Q: What does r2SCAN+rVV10 give for the reaction Hf-O + NH3 → Hf-NH2 + H-O of one molecule with one Hf-O bond in amorphous HfSiO4 (at one 2.16 Å bond picked as typical, with the attacked Hf bonded to 7 O, and the leaving O to 3 Hf at angles of 90° and 147° to the bond, with the molecule beside it, before it reacts) (remark: a learned potential made the glass; other bonds change too)?
A: The distance from the attacked Hf to the leaving O is 2.17 Å, the distance from the attacked Hf to the molecule's N is 4.52 Å, the distance from the molecule's N to the transferred H is 1.04 Å and the distance from the leaving O to the transferred H is 3.76 Å.